Formula	Space group	Functional	Result
Na4UPu3S8	R-3m	DFT (r2SCAN)	E_form -1.9 eV per atom
AgAuS₂	No. 14	DFT (r2SCAN)	EFG tensor eigenvalue V_zz for Au 25.0 ×10²¹ V/m²; electric field gradient asymmetry η at the gold nucleus 0.29; absolute value of the nuclear quadrupole coupling constant of gold 331 MHz; maximum gold nuclear quadrupole resonance (NQR) frequency 168 MHz
SrHgGeS₄	No. 40	r2SCAN+rVV10	absolute value of the nuclear quadrupole coupling constant of mercury 260 MHz; maximum mercury nuclear quadrupole resonance (NQR) frequency 132 MHz
Pd₂IrTe₆	No. 162	r2SCAN+rVV10	absolute value of the nuclear quadrupole coupling constant of iridium 147 MHz; maximum iridium nuclear quadrupole resonance (NQR) frequency 73.3 MHz